LDA predicts that Sb substituting for Ti in Ti3Si3N8 in P-6 (1 in 6) (remark: doubtful: it includes the strain energy of another functional's geometry) has a substitution energy of 6.54 eV.
PBEsol predicts that Ti substituting for V in K2MnV2O7 in P-421m (1 in 4) has a net spin moment of the cell of 9 μB and a largest spin moment on one atom of 4.093 μB.